First-principles data

Ruddlesden-Popper form of Sr3Hf2O7, stress-free | DFT (LDA) (remark: not checked against measurements) | energy relative to 2 perovskite SrHfO3 + 1 rock-salt SrO 110.0 meV per formula unit